We ran r²SCAN+U on VCl4 [P21/c] and found that its ρ is 2.06 g/cm³ and its E_hull (compound itself excluded from the hull) is -29 meV/atom.